DFT results

Crystal & Space group & Case & Functional & Remark & Highest phonon wavenumber at q = 0 (without LO–TO splitting) [1/cm] \\
\hline
Ca$_2$CdO$_3$ & Immm, orthorhombic & - & DFT (r2SCAN) & without LO-TO splitting & 739 \\
SrMn$_2$H$_6$ & P6/mmm, hexagonal & - & DFT (r2SCAN) & without LO-TO splitting & 1358 \\
Mn$_2$RhGe & P4/mmm, tetragonal & - & DFT (r2SCAN) & without LO-TO splitting & 268 \\
RuPt & P4/mmm & +3.6% shear strain between [100] and [001] & DFT (LDA) & without LO-TO splitting & 225 \\